Within MACE-MPA-0 (machine-learned potential), tetragonal NbHfCN in I-4m2 is found to have a lowest zone-center optical phonon frequency (negative if imaginary) of 129.7 cm^-1.
Within HSE06, cubic Pt7Au in Fm-3m is found to have a lowest zone-center optical phonon frequency (negative if imaginary) of 78.59 cm^-1.